Within DFT (PBEsol), InGaCuO4 (R3m) (-1% uniaxial strain along [0001]) is found to have a cell parameter a of 3.395 Å, a cell length c of 24.31 Å, a calculated density of 6.408 g/cc, an average nearest-neighbour interatomic distance of 1.965 Å, a minimum first-shell coordination distance d_min of In of 2.175 Å and a d_max from In to its first coordination shell of 2.245 Å. SiO2 (C2/c) (-1.5% biaxial strain in the (001) plane) was studied in DFT (PBE), where its cell parameter a equals 8.818 Å, its unit cell dimension b equals 4.925 Å, its cell length c equals 8.989 Å, its calculated density equals 2.211 g/cc, its average nearest-neighbour interatomic distance equals 1.630 Å and its minimum first-shell coordination distance d_min of O equals 1.624 Å. In experiments on unstrained SiO2 (hexagonal), the density is 2650 kg/m³ (298 K). CdNiFe4O8 (R3m) was studied in PBE+U, where its cell parameter a equals 6.121 Å and its cell length c equals 14.95 Å. Within DFT (PBEsol), Si5Ge7 (Cm) (at 2 GPa) is found to have a cell parameter a of 14.53 Å, a unit cell dimension b of 3.898 Å, a cell length c of 9.326 Å, a calculated density of 4.244 g/cc, an average nearest-neighbour interatomic distance of 2.380 Å and a minimum first-shell coordination distance d_min of Si of 2.359 Å. Si2CO6 (C222) was studied in DFT (PBEsol), where its cell parameter a equals 4.900 Å, its unit cell dimension b equals 8.133 Å, its cell length c equals 5.261 Å, its calculated density equals 2.601 g/cc, its average nearest-neighbour interatomic distance equals 1.482 Å and its minimum first-shell coordination distance d_min of Si equals 1.613 Å. Within r2SCAN meta-GGA, Al2AsSb (R3m) (-1% uniaxial strain along [11-20]) is found to have a cell parameter a of 4.191 Å, a cell length c of 20.63 Å, a calculated density of 4.005 g/cc, an average nearest-neighbour interatomic distance of 2.514 Å, a minimum first-shell coordination distance d_min of Al of 2.463 Å and a d_max from Al to its first coordination shell of 2.666 Å. ReFeAs (P-62m) was studied in DFT (PBE), where its cell parameter a equals 5.914 Å, its cell length c equals 3.919 Å, its calculated density equals 13.30 g/cc, its average nearest-neighbour interatomic distance equals 2.335 Å, its minimum first-shell coordination distance d_min of Fe equals 2.247 Å and its d_max from Fe to its first coordination shell equals 2.898 Å. Within DFT (PBE), TaVO5 (C2/m) (+2% biaxial strain in the (001) plane) is found to have a cell parameter a of 8.312 Å, a unit cell dimension b of 6.668 Å, a cell length c of 8.475 Å, a calculated density of 4.454 g/cc, an average nearest-neighbour interatomic distance of 1.797 Å and a minimum first-shell coordination distance d_min of Ta of 1.845 Å. YBiTe3 (R3m) was studied in PBE+D3(BJ), where its cell parameter a equals 4.323 Å, its cell length c equals 30.73 Å, its calculated density equals 6.817 g/cc, its average nearest-neighbour interatomic distance equals 3.036 Å, its minimum first-shell coordination distance d_min of Te equals 2.995 Å and its d_max from Te to its first coordination shell equals 3.323 Å. In experiments on YBiTe3 (Bi2Te2S type, R-3m), the density is 6.7 g/cm³ (X-ray density). Within DFT (PBEsol), NbMoTiVSi4 (Pmm2) is found to have a cell parameter a of 3.085 Å, a unit cell dimension b of 7.855 Å, a cell length c of 4.754 Å, a calculated density of 5.765 g/cc, an average nearest-neighbour interatomic distance of 2.556 Å and a minimum first-shell coordination distance d_min of Si of 2.511 Å. B4Ge (R-3m) was studied in DFT-LDA, where its cell parameter a equals 6.230 Å, its cell length c equals 12.50 Å, its calculated density equals 4.120 g/cc and its average nearest-neighbour interatomic distance equals 1.841 Å. MnCoAsBr (P3m1) (at 4 GPa) was studied in DFT (PBEsol), where its cell parameter a equals 3.415 Å, its cell length c equals 6.076 Å, its calculated density equals 7.271 g/cc, its average nearest-neighbour interatomic distance equals 2.406 Å and its ⟨dNN⟩ (Co site, 7-fold coordination) equals 2.474 Å.